Within HSE06, a vacancy of Si next to interstitial H in zinc-blende SiGe (F-43m) (an ordered alloy, charge -2, spin 1/2, about Cs symmetry) is found to have a total spin population on the Ge atoms of 0.60 electrons, a total spin population on the H atoms of 0.03 electrons and a total spin population on the Si atoms of 0.36 electrons.